DFT results

LuCsSe₂ (P6₃/mmc, no. 194) / r2SCAN / mass per unit volume 6.20 g/cm³ / cohesive energy 4.47 eV per atom
MnLi₄O₄F (I4̄, no. 82) / HSE06 / calculated electronic band gap 3.68 eV